DFT results

iridium ruthenium oxide (IrRuO<sub>4</sub>) (P2<sub>1</sub>/c), m/n superlattice, m = 1, n = 1
functional: r²SCAN
mean distance from Ru to its 6 nearest neighbours: 1.985 Å